First-principles data

PBEsol run on adsorbed Mo monomer on Pt(111) stretched biaxially by 1.5% finished: shortest distance to an Pt atom at the transition state of the lowest-barrier hop = 2.30 Å, zTS − z_top(clean) for the lowest-barrier hop = 1.53 Å, Bader charge in the transition state (TS) of the easiest hop = 0.96 e, magnitude of the adatom's Hirshfeld spin moment at the transition state of the lowest-barrier hop = 0.00 μ_B